DFT results

Rh (001)–InTaO4 (−111) interface by r2SCAN+rVV10 => interfacial distance 1.64 Å